[DFT (PBEsol)] åkermanite-type CuSr₂Si₂O₇, Li_Cu, substitution level 1/4: total spin moment per cell = 4 μ_B, largest local spin magnetic moment μ_spin = 0.738 μ_B
[DFT-LDA] C in R-3m, Ge substituting for C (site 2 of 2), 1 in 52: calculated HOMO-LUMO energy gap ΔE_HL = 0.000 eV